DFT results

Compound, Case, Functional, Remark, Shortest bond length Hf-O [Å], Longest bond length Hf-O [Å], Bond length Hf-Cl (to the adsorbate) [Å]
a-HfO2 functionalized with OH at 6.7 groups/nm², "surface Hf atom (bonded to 6 O, and to Cl of the adsorbate; 3.3 Å below the adsorbate-free surface's top heavy atom) beside intact adsorbed AlCl3, coverage 0.84 × 10¹⁴ cm⁻²", r²SCAN+rVV10, "one small patch, and a learned potential made the glass; a bond of the surface opens", 1.98, 2.36, 3.03